DFT results

According to r2SCAN+D3(BJ), ordered Zr₀.₇₅Ti₀.₂₅S₂ (R3̄m) has a cell volume per atom of 22 Å3/atom.

Experiment gives unstrained InN (wurtzite, P63mc) a density of 6.78 g/cm³. At the DFT-HSE06 level, rocksalt indium mononitride (-3% [110] uniaxial strain) shows a mass per unit volume of 8.705 g/cm3, a mean nearest-neighbour distance of 2.288 Å, a minimum first-shell coordination distance d_min of In of 2.288 Å, a longest In–neighbour distance in the first coordination sphere of 2.349 Å and an average transverse strain of 0.768 %.